Simulation summary

Ru(0001) surface with a 1/4 ML p(2×2) oxygen adlayer in hcp hollow sites, surface Ru atom (bonded to 2 O and 9 Ru, and to Ti of the adsorbate; 1.3 Å below the adsorbate-free surface's top heavy atom) beside the adsorbed product of the step TiCl4 → TiCl3* + Cl*, at a coverage of 0.99/nm² / r²SCAN+rVV10 (remark: the product may have lower forms) / shortest bond length Ru-O 2.15 Å / longest bond length Ru-O 2.22 Å / shortest bond length Ru-Ru 2.53 Å / longest bond length Ru-Ru 2.80 Å / bond length Ru-Ti (to the adsorbate) 2.66 Å